DFT results

compound & space group & case & functional & remark & result \\
\hline
AuAl & P21/m & stoichiometric crystal, cell with β = 92° & PBEsol + transition-state theory with r2SCAN vibrations & the same calculation in r2SCAN missed its lab check on diffusion in compounds; a lower path may exist & E$_{a}$ of the net-transport (non-tracer) diffusivity of Al along b at 300 °C 1.67 eV; log10 of the mass-transport (non-tracer) diffusion coefficient of Al along the b axis in cm²/s at 100 °C -23.9; log10 of the mass-transport (non-tracer) diffusion coefficient of Al along the b axis in cm²/s at 300 °C -16.0; log10 of the mass-transport (non-tracer) diffusion coefficient of Al along the b axis in cm²/s at 400 °C -13.8 \\
Al5Mo & R-3c & stoichiometric crystal & RPBE + transition-state theory with r2SCAN vibrations & the same calculation in r2SCAN missed its lab check on diffusion in compounds; a lower path may exist & E$_{a}$ of Al net-transport diffusivity (not tracer) at 300 °C, ∥ c 1.38 eV; log10 D_Al (cm²/s) at 100 °C, ∥ c, net transport, not tracer -20.2; log10 D_Al (cm²/s) at 300 °C, ∥ c, net transport, not tracer -13.7; log10 D_Al (cm²/s) at 400 °C, ∥ c, net transport, not tracer -12.0 \\
trigonal Pt$_{2}$Al$_{3}$ & P-3m1 & 0.2 at% Pt above stoichiometry & PBEsol + transition-state theory with r2SCAN vibrations & the same calculation in r2SCAN missed its lab check on diffusion in compounds; a lower path may exist & E$_{a}$ of Al net-transport diffusivity (not tracer) at 300 °C, ⊥ c 2.12 eV; common logarithm of the basal-plane net-transport diffusivity (not the tracer value) of aluminum in cm²/s at 100 °C -31.8; common logarithm of the basal-plane net-transport diffusivity (not the tracer value) of aluminum in cm²/s at 300 °C -21.8; common logarithm of the basal-plane net-transport diffusivity (not the tracer value) of aluminum in cm²/s at 400 °C -19.0 \\
tetragonal titanium trialuminide & I4/mmm & Ti-rich by 0.2 at.%, D0_22 phase & PBEsol + transition-state theory with r2SCAN vibrations & the same calculation in r2SCAN missed its lab check on diffusion in compounds & E$_{a}$ of Al net-transport diffusivity (not tracer) at 300 °C, ⊥ c 2.80 eV; common logarithm of the basal-plane net-transport diffusivity (not the tracer value) of aluminum in cm²/s at 100 °C -39.4; common logarithm of the basal-plane net-transport diffusivity (not the tracer value) of aluminum in cm²/s at 300 °C -26.2; common logarithm of the basal-plane net-transport diffusivity (not the tracer value) of aluminum in cm²/s at 400 °C -22.5 \\
hexagonal Al$_{5}$W & P6$_{3}$22 & 0.2 at% W above stoichiometry & r2SCAN + transition-state theory with r2SCAN vibrations & this method missed its lab check on diffusion in compounds; a lower path may exist & E$_{a}$ of Al net-transport diffusivity (not tracer) at 300 °C, ⊥ c 1.78 eV; common logarithm of the basal-plane net-transport diffusivity (not the tracer value) of aluminum in cm²/s at 100 °C -26.0; common logarithm of the basal-plane net-transport diffusivity (not the tracer value) of aluminum in cm²/s at 300 °C -17.6; common logarithm of the basal-plane net-transport diffusivity (not the tracer value) of aluminum in cm²/s at 400 °C -15.3; D$_{0}$,⟂c(Al), net-transport diffusion coefficient, not tracer 0.01 cm²/s; activation volume for net-transport (non-tracer) diffusion of Al in the basal plane 0.87 atomic volumes \\
cubic Al$_{2}$Y & Fd-3m & ideal stoichiometry & r2SCAN + transition-state theory with r2SCAN vibrations & this method missed its lab check on diffusion in compounds; a lower path may exist & Arrhenius activation energy of the Al net-transport diffusion coefficient (not the tracer one) at 300 °C 2.68 eV; log10 of the mass-transport (non-tracer) diffusion coefficient of Al in cm²/s at 100 °C -36.9; log10 of the mass-transport (non-tracer) diffusion coefficient of Al in cm²/s at 300 °C -24.3; log10 of the mass-transport (non-tracer) diffusion coefficient of Al in cm²/s at 400 °C -20.8; pre-exponential factor of the net-transport (not tracer) diffusion coefficient of Al 0.2 cm²/s; activation volume ΔV* of the net-transport diffusion coefficient of Al (not the tracer coefficient) 0.75 atomic volumes \\
tetragonal Ru$_{2}$Al$_{3}$ & I4/mmm & ideal stoichiometry & PBEsol + transition-state theory with r2SCAN vibrations & the same calculation in r2SCAN missed its lab check on diffusion in compounds; a lower path may exist; uses lower magnetic states in which it wasn't relaxed & E$_{a}$ of Al net-transport diffusivity (not tracer) at 300 °C, ∥ c 4.24 eV; log10 D_Al (cm²/s) at 100 °C, ∥ c, net transport, not tracer -57.6; log10 D_Al (cm²/s) at 300 °C, ∥ c, net transport, not tracer -37.7; log10 D_Al (cm²/s) at 400 °C, ∥ c, net transport, not tracer -32.1 \\
Os2Al3 & I4/mmm & stoichiometric crystal & RPBE + transition-state theory with r2SCAN vibrations & the same calculation in r2SCAN missed its lab check on diffusion in compounds; uses lower magnetic states in which it wasn't relaxed; a lower path may exist & E$_{a}$ of Al net-transport diffusivity (not tracer) at 300 °C, ∥ c 4.12 eV; log10 D_Al (cm²/s) at 100 °C, ∥ c, net transport, not tracer -55.8; log10 D_Al (cm²/s) at 300 °C, ∥ c, net transport, not tracer -36.4; log10 D_Al (cm²/s) at 400 °C, ∥ c, net transport, not tracer -31.0 \\
cubic zirconium trialuminide & Pm-3m & 0.2 at% Zr above stoichiometry & PBEsol + transition-state theory with r2SCAN vibrations & the same calculation in r2SCAN missed its lab check on diffusion in compounds; a lower path may exist & Arrhenius activation energy of the Al net-transport diffusion coefficient (not the tracer one) at 300 °C 1.43 eV; log10 of the mass-transport (non-tracer) diffusion coefficient of Al in cm²/s at 100 °C -22.3; log10 of the mass-transport (non-tracer) diffusion coefficient of Al in cm²/s at 300 °C -15.5; log10 of the mass-transport (non-tracer) diffusion coefficient of Al in cm²/s at 400 °C -13.7 \\
cubic ruthenium aluminide & Pm-3m & ideal stoichiometry & PBEsol + transition-state theory with r2SCAN vibrations & the same calculation in r2SCAN missed its lab check on diffusion in compounds; uses lower magnetic states in which it wasn't relaxed; a lower path may exist & Arrhenius activation energy of the Al net-transport diffusion coefficient (not the tracer one) at 300 °C 5.02 eV; log10 of the mass-transport (non-tracer) diffusion coefficient of Al in cm²/s at 100 °C -68.1; log10 of the mass-transport (non-tracer) diffusion coefficient of Al in cm²/s at 300 °C -44.5; log10 of the mass-transport (non-tracer) diffusion coefficient of Al in cm²/s at 400 °C -37.9 \\
cubic aluminum & Fm-3m & - & PBEsol + transition-state theory with r2SCAN vibrations & the same calculation in r2SCAN missed its lab check on diffusion in compounds, but not in pure metals & Arrhenius activation energy of the Al net-transport diffusion coefficient (not the tracer one) at 300 °C 1.41 eV; log10 of the mass-transport (non-tracer) diffusion coefficient of Al in cm²/s at 100 °C -19.8; log10 of the mass-transport (non-tracer) diffusion coefficient of Al in cm²/s at 300 °C -13.2; log10 of the mass-transport (non-tracer) diffusion coefficient of Al in cm²/s at 400 °C -11.3 \\
tetragonal niobium trialuminide & I4/mmm & Al-rich by 0.2 at.%, D0_22 phase & PBEsol + transition-state theory with r2SCAN vibrations & the same calculation in r2SCAN missed its lab check on diffusion in compounds; leaves out a mechanism that could be faster; a lower path may exist & E$_{a}$ of Al net-transport diffusivity (not tracer) at 300 °C, ⊥ c 3.46 eV; common logarithm of the basal-plane net-transport diffusivity (not the tracer value) of aluminum in cm²/s at 100 °C -46.7; common logarithm of the basal-plane net-transport diffusivity (not the tracer value) of aluminum in cm²/s at 300 °C -30.4; common logarithm of the basal-plane net-transport diffusivity (not the tracer value) of aluminum in cm²/s at 400 °C -25.8 \\
Al8Mo3 & C2/m & 0.2 at.% excess Mo, cell with β = 101° & PBEsol + transition-state theory with r2SCAN vibrations & the same calculation in r2SCAN missed its lab check on diffusion in compounds; a lower path may exist & E$_{a}$ of the net-transport (non-tracer) diffusivity of Al along b at 300 °C 2.30 eV; log10 of the mass-transport (non-tracer) diffusion coefficient of Al along the b axis in cm²/s at 100 °C -33.3; log10 of the mass-transport (non-tracer) diffusion coefficient of Al along the b axis in cm²/s at 300 °C -22.5; log10 of the mass-transport (non-tracer) diffusion coefficient of Al along the b axis in cm²/s at 400 °C -19.5 \\
cubic Al$_{2}$Ca & Fd-3m & 0.2 at% Ca above stoichiometry & PBEsol + transition-state theory with r2SCAN vibrations & the same calculation in r2SCAN missed its lab check on diffusion in compounds; a lower path may exist & Arrhenius activation energy of the Al net-transport diffusion coefficient (not the tracer one) at 300 °C 1.55 eV; log10 of the mass-transport (non-tracer) diffusion coefficient of Al in cm²/s at 100 °C -23.3; log10 of the mass-transport (non-tracer) diffusion coefficient of Al in cm²/s at 300 °C -16.0; log10 of the mass-transport (non-tracer) diffusion coefficient of Al in cm²/s at 400 °C -14.0 \\
cubic purple gold & Fm-3m & ideal stoichiometry & RPBE + transition-state theory with r2SCAN vibrations & the same calculation in r2SCAN missed its lab check on diffusion in compounds; a lower path may exist & Arrhenius activation energy of the Al net-transport diffusion coefficient (not the tracer one) at 300 °C 2.11 eV; log10 of the mass-transport (non-tracer) diffusion coefficient of Al in cm²/s at 100 °C -29.0; log10 of the mass-transport (non-tracer) diffusion coefficient of Al in cm²/s at 300 °C -19.0; log10 of the mass-transport (non-tracer) diffusion coefficient of Al in cm²/s at 400 °C -16.3 \\
Al2Ti & Cmmm & 0.2 at.% excess Ti, with the a axis shorter than b & r2SCAN + transition-state theory with r2SCAN vibrations & this method missed its lab check on diffusion in compounds; a lower path may exist & E$_{a}$ of the net-transport (non-tracer) diffusivity of Al along b at 300 °C 3.13 eV; log10 of the mass-transport (non-tracer) diffusion coefficient of Al along the b axis in cm²/s at 100 °C -43.8; log10 of the mass-transport (non-tracer) diffusion coefficient of Al along the b axis in cm²/s at 300 °C -29.0; log10 of the mass-transport (non-tracer) diffusion coefficient of Al along the b axis in cm²/s at 400 °C -24.9; frequency factor D$_{0}$ of the aluminum net-transport diffusivity (not the tracer value), b-axis direction 0.03 cm²/s; ΔV* for Al diffusion ∥ b (net transport, not tracer) 0.89 atomic volumes \\
orthorhombic Al$_{3}$Ni & Pnma & 0.2 at% Ni above stoichiometry & RPBE + transition-state theory with r2SCAN vibrations & the same calculation in r2SCAN missed its lab check on diffusion in compounds; leaves out a mechanism that could be faster; a lower path may exist & E$_{a}$ of Al net-transport diffusivity (not tracer) at 300 °C, ∥ c 1.47 eV; log10 D_Al (cm²/s) at 100 °C, ∥ c, net transport, not tracer -21.9; log10 D_Al (cm²/s) at 300 °C, ∥ c, net transport, not tracer -14.9; log10 D_Al (cm²/s) at 400 °C, ∥ c, net transport, not tracer -13.0 \\
Al4Ca & I4/mmm & 0.2 at.% excess Al & PBEsol + transition-state theory with r2SCAN vibrations & the same calculation in r2SCAN missed its lab check on diffusion in compounds; a lower path may exist & E$_{a}$ of Al net-transport diffusivity (not tracer) at 300 °C, ⊥ c 0.69 eV; common logarithm of the basal-plane net-transport diffusivity (not the tracer value) of aluminum in cm²/s at 100 °C -12.2; common logarithm of the basal-plane net-transport diffusivity (not the tracer value) of aluminum in cm²/s at 300 °C -9.0; common logarithm of the basal-plane net-transport diffusivity (not the tracer value) of aluminum in cm²/s at 400 °C -8.1 \\
cubic Al$_{2}$La & Fd-3m & 0.2 at% La above stoichiometry & r2SCAN + transition-state theory with r2SCAN vibrations & this method missed its lab check on diffusion in compounds; a lower path may exist & Arrhenius activation energy of the Al net-transport diffusion coefficient (not the tracer one) at 300 °C 1.64 eV; log10 of the mass-transport (non-tracer) diffusion coefficient of Al in cm²/s at 100 °C -25.1; log10 of the mass-transport (non-tracer) diffusion coefficient of Al in cm²/s at 300 °C -17.3; log10 of the mass-transport (non-tracer) diffusion coefficient of Al in cm²/s at 400 °C -15.2; pre-exponential factor of the net-transport (not tracer) diffusion coefficient of Al 0.001 cm²/s; activation volume ΔV* of the net-transport diffusion coefficient of Al (not the tracer coefficient) 0.65 atomic volumes \\
orthorhombic ZrAl & Cmcm & ideal stoichiometry & r2SCAN + transition-state theory with r2SCAN vibrations & this method missed its lab check on diffusion in compounds; a lower path may exist & E$_{a}$ of the net-transport (non-tracer) diffusivity of Al along a at 300 °C 3.20 eV; log10 of the mass-transport (non-tracer) diffusion coefficient of Al along the a axis in cm²/s at 100 °C -44.2; log10 of the mass-transport (non-tracer) diffusion coefficient of Al along the a axis in cm²/s at 300 °C -29.1; log10 of the mass-transport (non-tracer) diffusion coefficient of Al along the a axis in cm²/s at 400 °C -24.9; frequency factor D$_{0}$ for net Al transport along a (not the tracer value) 0.1 cm²/s; activation volume ΔV* of the net-transport diffusion coefficient of Al along a (not the tracer coefficient) 0.06 atomic volumes \\
cubic rhodium aluminide & Pm-3m & 0.2 at% Rh above stoichiometry & r2SCAN + transition-state theory with r2SCAN vibrations & this method missed its lab check on diffusion in compounds; a lower path may exist & Arrhenius activation energy of the Al net-transport diffusion coefficient (not the tracer one) at 300 °C 2.20 eV; log10 of the mass-transport (non-tracer) diffusion coefficient of Al in cm²/s at 100 °C -33.2; log10 of the mass-transport (non-tracer) diffusion coefficient of Al in cm²/s at 300 °C -22.8; log10 of the mass-transport (non-tracer) diffusion coefficient of Al in cm²/s at 400 °C -19.9; pre-exponential factor of the net-transport (not tracer) diffusion coefficient of Al 0.0004 cm²/s; activation volume ΔV* of the net-transport diffusion coefficient of Al (not the tracer coefficient) 0.51 atomic volumes \\
Cu2Al3 & P-3m1 & 0.2 at.% excess Al & r2SCAN + transition-state theory with r2SCAN vibrations & this method missed its lab check on diffusion in compounds; a lower path may exist & E$_{a}$ of Al net-transport diffusivity (not tracer) at 300 °C, ⊥ c 1.39 eV; common logarithm of the basal-plane net-transport diffusivity (not the tracer value) of aluminum in cm²/s at 100 °C -20.2; common logarithm of the basal-plane net-transport diffusivity (not the tracer value) of aluminum in cm²/s at 300 °C -13.4; common logarithm of the basal-plane net-transport diffusivity (not the tracer value) of aluminum in cm²/s at 400 °C -11.6; D$_{0}$,⟂c(Al), net-transport diffusion coefficient, not tracer 0.07 cm²/s; activation volume for net-transport (non-tracer) diffusion of Al in the basal plane 1.03 atomic volumes \\